Computed values

compound & space group & system & functional & remark & result & measured \\
\hline
LiAlTe$_{2}$ (lithium aluminum telluride) & R$\bar{3}$m & - & DFT-LDA & - & lowest zone-centre optic mode frequency (negative when imaginary) 67.99 cm-1 & - \\
Ge$_{2}$SiC & Pmm2 & - & PET-MAD-S 1.6 (machine-learned potential) & doubtful: it relaxed to a cell whose proportions differ from the given one's by over 8% & E$_{form}$ 0.39 eV/atom & - \\
anatase-type ZrO2 & I41/amd & -3% biaxial strain in the (110) plane & r2SCAN meta-GGA & - & static dielectric constant ε$_{0}$ 15.2 & ZrO2 (phase not stated): static permittivity 25 (gate dielectric) \\
Pt$_{2}$Pd$_{2}$GeSi$_{3}$ & Pm & +1% equibiaxial strain in (001), other strain components zero & PET-OMAD-S (machine-learned potential) & - & strain energy per atom 3.305 meV atom⁻¹; average in-plane normal stress (+ tensile, − compressive) 3.396 GPa & - \\